First-principles data

Crystal; Symmetry; Method; Remark; Result
KCuZrSe3; Cmcm; derived from perturbation theory for the dielectric response (r2SCAN); -; "highest principal index of refraction 3.39; maximum principal value of the zirconium Born effective charge tensor 8.39 e"
hexagonal Zn₅Lu₂K₃Ge₅; #187; r2SCAN, from the Fermi surface; -; ⟨ω_p⟩ 2.62 eV
rhombohedral TlSbSe₂; #166; r2SCAN+rVV10; -; formation enthalpy -0.38 eV/atom
tetragonal HgK₂O₂; #139; r2SCAN+rVV10; -; "electron DOS mass 3.44 m_0; electron effective mass in the lightest direction 0.66 m_0; electron effective mass in the heaviest direction 13.29 m_0; energy separation to the next conduction band at the CBM 2.10 eV; valence-band DOS effective mass 7.68 m_0; minimum eigenvalue of the hole effective-mass tensor 2.91 m_0"
P4S5; P21/m; r2SCAN+rVV10 with independent particles and HSE06's gap; -; "electronic contribution to the relative permittivity at the independent-particle level 6.18; V_d 12.0; variation of the optical absorption onset with polarisation 0.04 eV; maximum theoretical power conversion efficiency (PCE) of a solar absorber layer 500 nm thick 2.8 %; absorption coefficient at 589 nm 0.00 per μm"
hexagonal TlCa₂; #194; r2SCAN; -; atomic volume 31.5 Å³/atom
monoclinic TcMo₂KTe₃; #6; r2SCAN+rVV10; the magnetic order is undecided; net spin moment 0.07 Bohr magnetons per atom
monoclinic AuCuNa₄Sb₂; #12; HSE06; -; calculated band-gap energy 0.90 eV
orthorhombic Au₂ThN; #63; r2SCAN; -; atomic volume 20.1 Å³/atom
tetragonal Ni₄Ho₃NaB₁₆; #119; r2SCAN; -; "electrical resistivity due to phonon scattering at room temperature in the direction of highest conductivity, calculated with r²SCAN 27.70 micro-ohm cm; ρ_max/ρ_min over crystal directions in r2SCAN 9.93; Ziman resistivity ρ_e-ph at T = 77 K (r²SCAN) 2.85 micro-ohm cm; r2SCAN relative temperature coefficient of the electron-phonon resistivity, d(ln ρ)/dT, at room temperature 0.498 % per K; r2SCAN Drude scattering time τ at room temperature 38.2 fs; r2SCAN plasma frequency 1.80 eV"
CaScPd2; P4/mmm; r2SCAN, from the optical spectrum; -; intraband plasma frequency 5.59 eV
tetragonal RuTcBaB₂; #119; r2SCAN; -; calculated band-gap energy 0.00 eV